With r2SCAN, we obtain for MnRh$_{4}$Zn$_{3}$ (Pmmm, #47) an interband ε2 (3 eV) of 14 and an interband ε2 (5 eV) of 6.4.
Calculations on Ba4As2Se (Fd-3m) with r2SCAN+rVV10 yield a mean Bader charge (Ba) of 1.33 e, a mean Bader charge (As) of -1.91 e and a mean Bader charge (Se) of -1.51 e.
With r2SCAN+U shifted to the HSE06 gap, we obtain for Li$_{2}$MnNiO$_{8}$Ti$_{2}$ (C2/m, #12) an onset of direct absorption at 1 per μm of 3.13 eV, a computed onset above band gap of 0.41 eV, an onset of direct absorption at 10 per μm of 3.90 eV, a direct absorption at 589 nm of 0.00 per μm and an efficiency of an ideal solar cell 0.5 μm thick by direct absorption of 2.9 %.
Calculations on RuTiZr (Imma, #74) with r2SCAN yield a plasma frequency of 3.00 eV, a rms Fermi velocity of 2.40 ×10⁵ m/s, a resistivity times mean free path of 14.7 ×10⁻¹⁶ Ω m², a lowest plasma frequency of 2.67 eV, a highest plasma frequency of 3.18 eV and a resistivity times mean free path along best axis of 13.8 ×10⁻¹⁶ Ω m².
With r2SCAN, we obtain for Mg2SiSe4 (Pnma) a mean Bader charge (Mg) of 1.68 e, a mean Bader charge (Si) of 2.24 e and a mean Bader charge (Se) of -1.40 e.
Calculations on BaPt(CN)$_{4}$·4H$_{2}$O (C2/c, #15) with r2SCAN+rVV10 yield an elastic constant (C46) of -1.3 GPa.
With r2SCAN, we obtain for GeMnY (Pnma, #62) a states at the Fermi level per eV per atom of its element (Y 4d) of 0.60, a states at the Fermi level per eV per atom of its element (Mn 3d) of 0.60, a states at the Fermi level per eV per atom of its element (Ge 4s) of 0.011 and a states at the Fermi level per eV per atom of its element (Ge 4p) of 0.085.
Calculations on Ba3Ni4Ga4 (I-43m) with r2SCAN yield a plasma frequency of 3.04 eV, a rms Fermi velocity of 3.15 ×10⁵ m/s and a resistivity times mean free path of 18.4 ×10⁻¹⁶ Ω m².